First-principles data

crystal & symmetry & theory & remark & formation energy from the elements [eV per atom] & observed \\
\hline
intermetallic MgHfPtZn & F$\bar{4}$3m & PBEsol & - & -0.63 & - \\
intermetallic Ti$_3$Ni$_4$Bi$_4$ & I$\bar{4}$2m & r2SCAN & - & -0.32 & - \\
lithium aluminum gallium oxide (Li$_3$Al$_2$GaO$_6$) & C2/m & r2SCAN & doubtful: it includes the strain energy of another functional's geometry & -2.74 & - \\
Zr4Pd3PtSnGeSi2 & Cm & PET-MAD-S 1.6 (machine-learned potential) & - & -0.87 & - \\
tetragonal In$_2$S$_3$ & - & vdW-DF3-opt2 & - & -0.68 & formation enthalpy = -85 kcal/mol (298 K) \\
intermetallic Sc$_4$AgCu$_2$Ga & R$\bar{3}$m & PBEsol & - & -0.37 & - \\
zirconium tin oxide (Zr$_3$SnO$_8$) & I$\bar{4}$2m & MS2 & doubtful: it includes the strain energy of another functional's geometry & -3.08 & - \\
barium strontium gold oxide (Ba$_4$SrAu$_2$O$_8$) & I4/mmm & HSE06 & - & -1.93 & - \\
KBiSTe & R3m & PET-OMAD-S (machine-learned potential) & - & -0.70 & - \\
zirconium tin sulfide (ZrSn$_3$S$_8$) & P3m1 & rVV10 & - & -0.80 & - \\
Ag2SnSe3 & Imm2 & HSE06 & doubtful: it includes the strain energy of another functional's geometry & -0.32 & - \\
K$_2$Cd$_2$STe$_2$ & C2/m & SevenNet-l3i5 (machine-learned potential) & - & -0.83 & - \\
ordered Zr$_{0.25}$Ti$_{0.75}$SSe & Cm & r2SCAN+D3(BJ)-ATM & doubtful: it includes the strain energy of another functional's geometry & -1.50 & - \\
magnesium copper arsenide (MgCuAs) & P3m1 & HSE06 & doubtful: it includes the strain energy of another functional's geometry & -0.42 & - \\
ordered In$_{0.8}$Al$_{0.2}$As & I$\bar{4}$ & r2SCAN & - & -0.44 & - \\
NaLiTiTeO6 & R3 & PBEsol & - & -1.99 & - \\
indium gallium aluminum antimonide (In$_4$GaAlSb$_6$) & C2 & MS1 & doubtful: it includes the strain energy of another functional's geometry & 0.02 & - \\
intermetallic Ru$_2$RhCo$_5$ & P3m1 & LDA & doubtful: it includes the strain energy of another functional's geometry & 0.11 & - \\
Ru2PtAl3 & P4/mmm & SCAN+rVV10 & doubtful: it includes the strain energy of another functional's geometry & -1.05 & - \\
rhodium silicide (Rh$_2$Si) & Pnma & PET-OMAD-S (machine-learned potential) & - & -0.78 & - \\
Pd3Sn4 & R-3m & r2SCAN & - & -0.42 & - \\
Ti$_4$GaC$_2$S & P$\bar{6}$m2 & SOGGA & doubtful: it includes the strain energy of another functional's geometry & -1.10 & - \\
intermetallic Au$_3$CuIn & P2$_1$/c & PET-OMat-S (machine-learned potential) & - & -0.11 & - \\
Ba$_3$InSb$_2$O$_9$ & P$\bar{3}$m1 & PBEsol+D3(BJ) & doubtful: it includes the strain energy of another functional's geometry & -2.34 & - \\
thallium copper selenide (TlCuSe) & P4/nmm & LDA & doubtful: it includes the strain energy of another functional's geometry & -0.16 & formation enthalpy = -80.5 kJ/mol (298 K, EMF) \\
ordered Co$_2$FeSi$_{0.75}$Ge$_{0.25}$ & Pm$\bar{3}$m & PBEsol & - & -0.35 & - \\
rubidium platinum selenide (Rb$_2$Pt$_3$Se$_4$) & Fmmm & WC & - & -0.65 & - \\
LaTiSnO6 & I-4 & r2SCAN & - & -2.62 & - \\
niobium sulfide (NbS$_2$) & R$\bar{3}$m & PET-OMat-S (machine-learned potential) & doubtful: it includes the strain energy of another functional's geometry & -0.98 & NbS2 (phase not stated): formation enthalpy = -356 kJ/mol (298.15 K) \\
AgCu$_2$AsS$_4$ & Pmn2$_1$ & HSE06 & - & -0.26 & - \\
intermetallic RhAuGa$_3$ & C2/m & HSE06 & doubtful: it includes the strain energy of another functional's geometry & -0.43 & - \\
Pb5S2SeTe2 & Imm2 & PBEsol & - & -0.45 & - \\